{"formula": "hexagonal Gd2Ru3Al", "sg": "P63/mmc", "case": "(0001)-oriented surface", "xc": "r2SCAN meta-GGA", "surface energy [J/m2]": 1.63}